HSE06 predicts that a Ga dangling bond (backed by three N) with added F near the interface of Si3N4 on GaN(1-100) (0.6 Å into the GaN from interface 1) (remark: one site in one model; the site was built around H, so may be tight; a lower structure may be missing; the passivant also bonds to other atoms; not checked against measurements) has a binding energy (positive if bound) relative to interstitial F 5.6 Å into the GaN (Fermi level at mid-gap of GaN) of 3.16 eV and a binding energy (positive if bound) relative to interstitial F 5.6 Å into the GaN (Fermi level at the CBM of GaN) of 3.01 eV.